Calculated properties

Calculations on K3RbTl4S4 (P3m1) with DFT-PBEsol yield a ⟨ε_∞⟩ of 5.747 and a mean long-wavelength refractive index of 2.397.

Calculations on Ca2AlTaO6 (Fm-3m) with DFT (LDA) yield a ⟨ε_∞⟩ of 4.439, a mean long-wavelength refractive index of 2.107 and a Δn (n_e − n_o) of 0.000.

Calculations on Ag2B2SeTe3 (C2) with DFT-PBEsol (remark: doubtful) yield a ⟨ε_∞⟩ of 11.55 and a mean long-wavelength refractive index of 3.398.

With DFT-PBEsol, we obtain for In2Al3As3P2 (R3m) (+1% biaxial strain in (0001), no Poisson relaxation) (remark: doubtful) a ⟨ε_∞⟩ of 10.40 and a mean long-wavelength refractive index of 3.226.

Calculations on K2Be2PAs (P-6m2) with DFT-PBEsol (remark: doubtful) yield a ⟨ε_∞⟩ of 6.754, a lattice thermal conductivity at 300 K, averaged over x, y and z of 10.43 W/mK, a κ_lat ⊥ c at 300 K of 14.48 W/mK, a phonon thermal conductivity along the c-axis at 300 K of 2.348 W/mK, a directionally averaged lattice thermal conductivity at 300 K without isotope scattering of 10.60 W/mK and a mean long-wavelength refractive index of 2.599.

Calculations on ZrTi3N4O2 (Amm2) with AM05 (remark: doubtful) yield a ⟨ε_∞⟩ of 8.714 and a mean long-wavelength refractive index of 2.952.

With DFT (r2SCAN), we obtain for RbNa2AgS2 (Pnnm) a ⟨ε_∞⟩ of 3.513 and a mean long-wavelength refractive index of 1.874.

With N12, we obtain for Ba2AuO2Cl (R-3m) (+2% biaxial strain in (11-20), no Poisson relaxation) a ⟨ε_∞⟩ of 3.412 and a mean long-wavelength refractive index of 1.847.

With DFT (r2SCAN), we obtain for RbScF2Br2 (P4/mmm) a ⟨ε_∞⟩ of 2.830, a mean long-wavelength refractive index of 1.682 and a Δn (n_e − n_o) of 0.186.

With DFT (r2SCAN), we obtain for Mg3SeS2 (Cmcm) a ⟨ε_∞⟩ of 5.219 and a mean long-wavelength refractive index of 2.285.

Calculations on CsCaScF6 (P-6) with AK13 yield a ⟨ε_∞⟩ of 2.519, a mean long-wavelength refractive index of 1.587 and a Δn (n_e − n_o) of 0.083.

Calculations on dimagnesium carbide (Fm-3m) (under biaxial strain of +3% in the (001) plane) with BLYP (remark: doubtful) yield a ⟨ε_∞⟩ of 9.253 and a mean long-wavelength refractive index of 3.042.